Computed values

N on O's site in amorphous InGaZnO4 of low density (5.53 g/cm³), at an O site originally bonded to In at 2.13 Å, In at 2.16 Å, In at 2.22 Å, In at 2.34 Å by DD-PBE0 (remark: a learned potential made the glass; not checked against measurements, and a related check on crystals missed; a single hole may be bound too weakly; one site in one model) → U_eff 0.01 eV
interstitial H near the interface of SiO2 on the polar faces of 4H-SiC, 0.6 Å into the amorphous SiO2 from interface 1, the Si face, (0001), of 4H-SiC against SiO2, bonded to 1 Si at charge +1, bonded to 1 Si at charge -1 by HISS (remark: one site in one model; the same calculation in HSE06 missed its lab check) → spacing of the (q/q−1) and (q+1/q) charge transition levels, U_eff = ε(q/q−1) − ε(q+1/q), at q = 0 1.13 eV